Computed values

With r2SCAN meta-GGA, we obtain for IrGa2 in Pnma a colour CIELAB (L*) of 73, a colour CIELAB (a*) of 2, a colour CIELAB (b*) of -1 and a colour CIELAB (C*) of 2.
Calculations on Cs4Pb9 in P2_1/c with r2SCAN meta-GGA yield an electrons per atom (filled shells, Cs 5p) of 6.0, a band centre from the valence band top (filled shells, Cs 5p) of -10.02 eV, an electrons per atom (filled shells, Pb 6s) of 1.7, a band centre from the valence band top (filled shells, Pb 6s) of -7.81 eV, an electrons per atom (filled shells, Pb 6p) of 2.5 and a band centre from the valence band top (filled shells, Pb 6p) of -1.67 eV.
Calculations on SrCa2BiN in P4/mmm with r2SCAN+rVV10 yield a bulk modulus of 57 GPa.
Calculations on SrPd6Sn4 in P-6m2 with r2SCAN meta-GGA yield a field gradient Vzz (Sr) of -1.78 ×10²¹ V/m², a field gradient's asymmetry (Sr) of 0.00, a quadrupole coupling size (Sr) of 13.1 MHz and a highest NQR line (Sr) of 2.18 MHz.